At the r2SCAN+rVV10 level, TaPd$_8$ (space group I4/mmm) shows a density of states within about 0.2 eV of the Fermi level of 0.694 states/eV per atom.
At the optB88-vdW level, Au$_4$CuBi$_4$ (space group I$\bar{4}$2m) shows a density of states within about 0.2 eV of the Fermi level of 0.469 states/eV per atom.
According to LDA, TiRhCu2Ni2 (space group Imm2) has a density of states within about 0.2 eV of the Fermi level of 0.821 states/eV per atom.
At the WC level, Sc$_4$Co$_2$NiZn (space group R$\bar{3}$m) (uniaxially strained by +4.5% along [1$\bar{1}$00], zero transverse strain) shows a density of states within about 0.2 eV of the Fermi level of 0.745 states/eV per atom.
At the LDA level, Zr$_5$Si$_4$ (space group R$\bar{3}$m) shows a density of states within about 0.2 eV of the Fermi level of 0.359 states/eV per atom.
At the r2SCAN+rVV10 level, Ti$_3$Ta$_7$ (space group C2/m) shows a density of states within about 0.2 eV of the Fermi level of 1.578 states/eV per atom.
At the OFR2 level, TaCd (space group Cmme) shows a density of states within about 0.2 eV of the Fermi level of 0.480 states/eV per atom and a mean Fermi velocity of 5.173 10⁵ m/s.
According to r2SCAN, Ba$_2$CaNbS$_6$ (space group C2/m) (at 4 gigapascals) has a density of states within about 0.2 eV of the Fermi level of 0.535 states/eV per atom.
According to PBEsol, TaTiMoPd (space group P4mm) (+1.5% shear strain between [100] and [001]) has a density of states within about 0.2 eV of the Fermi level of 0.778 states/eV per atom, a mean Fermi velocity of 3.482 10⁵ m/s, an energy relative to the unstrained cell of 0.687 meV/atom and a shear stress of 0.921 GPa.
According to PBEsol+U, K$_2$NaUF$_6$ (space group Fm$\bar{3}$m) (remark: doubtful) has a density of states within about 0.2 eV of the Fermi level of 0.879 states/eV per atom and a spin polarisation near the Fermi level of 96.04 %.
According to LDA (VWN), ScPdCu$_3$Ni (space group R3m) has a density of states within about 0.2 eV of the Fermi level of 0.423 states/eV per atom.
At the BLYP level, PdCu (space group R-3m) (at 3 GPa) shows a density of states within about 0.2 eV of the Fermi level of 0.497 states/eV per atom and a mean Fermi velocity of 5.894 10⁵ m/s.
According to HSE06, Ba2V2O5 (space group P4/mmm) has a density of states within about 0.2 eV of the Fermi level of 0.345 states/eV per atom.
At the PBEsol level, PbGe$_4$ (space group R$\bar{3}$m) (in the unit cell of SnGe$_4$) shows a density of states within about 0.2 eV of the Fermi level of 0.253 states/eV per atom.
At the PBEsol level, UAsS (space group I4/mmm) shows a density of states within about 0.2 eV of the Fermi level of 1.657 states/eV per atom, a spin polarisation near the Fermi level of 74.21 %, a shear modulus (Hill average) of 61.26 GPa, a Young's modulus (Hill average) of 154.6 GPa, an elastic constant C11 of 180.2 GPa and an elastic constant C12 of 122.4 GPa.
At the HSE06 level, Ag$_4$SbBi (space group F$\bar{4}$3m) shows a density of states within about 0.2 eV of the Fermi level of 0.311 states/eV per atom.